DFT results

1. (0001)-oriented rhombohedral AlGaO3 surface (R-3), 8.9-Å-thick slab: LDA (remark: doubtful: it includes the strain energy of another functional's geometry) surface energy σ 1.48 J/m²
2. (010)-oriented orthorhombic Ga3PAs2 surface (Imm2), 11.8-Å-thick slab: PET-OMat-S (machine-learned potential) surface energy σ 0.56 J/m²
3. Ta2NbC3 (P-3m1), neutral C vacancy (next to 3 Nb and 3 Ta), 24-atom cell, from the pure elements: PET-OMAD-S (machine-learned potential) ΔEf 0.25 eV
4. hexagonal MoCrN2 (P63/mmc), neutral point defect Va_Cr, 32 atoms/cell: revPBE D(E) averaged from about 0.4 eV below to about 0.4 eV above EF 0.521 states/eV per atom, DOS spin polarization near EF 6.32 %, total spin magnetic moment of the cell 4.023 μ_B, largest on-site spin moment 1.070 μ_B
5. alpha-ZrSi (Pnma), (100) surface, 14.0 Å film: PBEsol D(E) averaged from about 0.2 eV below to about 0.2 eV above EF 0.502 states/eV per atom
6. GeSi3 (Pmn21), (100) surface, 7.8 Å film, hydrogen-capped: HSE06@PBE EA 3.17 eV
7. (010)-oriented orthorhombic NbHf4C3N2 surface (Imm2), 6.8-Å-thick slab: PBEsol calculated bandgap 0.00 eV
8. monoclinic ordered WGe0.75Si1.25 (Pm), neutral point defect Va_Si (site 5 of 5), 24 atoms/cell: PBE D(E) averaged from about 0.4 eV below to about 0.4 eV above EF 0.355 states/eV per atom
9. (010)-oriented monoclinic Cu2PdPt surface (C2/m), 6.8-Å-thick slab: PBE D(E) averaged from about 0.2 eV below to about 0.2 eV above EF 0.659 states/eV per atom
10. In2Al3P5 (Imm2), (100) surface, 4.0 Å film: RPBE+D3(BJ) ionization potential 5.81 eV
11. ZrSSe, point defect Sb_S in a sheet, 1 out of 12: SCAN calculated width of the largest electronic gap close to EF 0.674 eV, calculated HOMO-LUMO gap 0.000 eV
12. trigonal Mo3TiCN3 (P3m1), point defect B_N (site 2 of 6), x_B = 16.7%: r²SCAN a-axis length 2.878 Å, lattice parameter c 23.08 Å, average bond length at the dopant site (6 nearest neighbors) 2.343 Å, relative change in volume per atom 2.598 %
13. monoclinic Al2FeMnF10 (C2/m): PBEsol average volume per atom 12.0 Å3/atom
14. rhombohedral AlScO3 (R3c): rigid-ion Morse (force field) bulk modulus B 211 GPa; vs experiment: AlScO3 (orthorhombic perovskite, Pnma): bulk modulus = 232 GPa (298 K)
15. trigonal ordered W0.5Mo0.5SeTe (P3m1), neutral point defect W_Mo, 24 atoms/cell: HSEsol calculated width of the largest electronic gap close to EF 0.978 eV, calculated HOMO-LUMO gap 0.978 eV
16. monoclinic BiSbTe3 (C2/m), nanosheet, 1L: r2SCAN+rVV10 (remark: doubtful: it includes the strain energy of another functional's geometry) enthalpy of formation -0.14 eV atom⁻¹
17. Ge2Sb2Te5 (Cm), Pb substituting for Sb (site 1 of 2), 1 in 8: rev-vdW-DF2 (remark: doubtful: it includes the strain energy of another functional's geometry) substitutional energy -0.22 eV
18. (010)-oriented orthorhombic ordered WGe0.5Si1.5 surface (Amm2), 6.9-Å-thick slab: PBEsol surface energy σ 2.35 J/m²
19. (010)-oriented monoclinic SnHfS4 surface (Pc), 6.3-Å-thick slab: PBE0@PBE ionization potential 7.13 eV
20. (110)-oriented B2 LaMg surface (Pm-3m), 16.8-Å-thick slab: r²SCAN D(E) averaged from about 0.2 eV below to about 0.2 eV above EF 1.007 states/eV per atom
21. (110)-oriented cubic SnPd2Li surface (Fm-3m), 9.0-Å-thick slab: PBE (remark: doubtful) D(E) averaged from about 0.2 eV below to about 0.2 eV above EF 0.341 states/eV per atom
22. monoclinic SnHfS2Se2 (P2/m), nanosheet, thickness of 2 layers: PBE+D3(BJ) vacuum work function 5.91 eV
23. Pd2Se3S (P21): rev-vdW-DF2 (remark: doubtful) D(E) averaged from about 0.4 eV below to about 0.4 eV above EF 0.285 states/eV per atom
24. Hf2Al3 (Fdd2), (100) surface, 9.5 Å film: r²SCAN D(E) averaged from about 0.2 eV below to about 0.2 eV above EF 0.643 states/eV per atom